RhPt3 (space group I4/mmm), (100) surface, 9.7 Å film by r²SCAN+SOC => calculated energy gap 0.00 eV
RhCo2Ni (space group P4mm), (110) surface, 3.6 Å film by DFT (r2SCAN) => calculated energy gap 0.00 eV
Bi3Sb5O14 (space group P1) by hybrid DFT (HSE06) => calculated energy gap 2.20 eV
CoPt3 (space group P4/mmm) by PBEsol+DMFT => calculated energy gap 0.00 eV
LuNbO4 (space group C2/m), (001) face, 20.2 Å thick film by HISS+SOC => calculated energy gap 5.26 eV
TiPt3CuAg (space group Pm) by hybrid DFT (HSE06) => calculated energy gap 0.00 eV
TiWCr2N2 (space group P4mm), (110) surface, 8.3 Å film by HSE12+SOC => calculated energy gap 0.00 eV
PtTe5 (space group Cmmm), (100) face, 6.2 Å thick film by hybrid DFT (HSE06) => calculated energy gap 0.00 eV
Lu2CCl2 (space group C2/m) by r²SCAN+D3(BJ) => calculated energy gap 1.20 eV
Nb11Mo (space group Cmmm), (010) face, 6.9 Å thick film by DFT-PBEsol => calculated energy gap 0.00 eV
MgYRh (space group P-62m), (10-10) face, 6.3 Å thick film by optB88-vdW => calculated energy gap 0.00 eV
Sr2Pd (space group I4/mcm), (101) face, 5.1 Å thick film by DFT-PBEsol => calculated energy gap 0.00 eV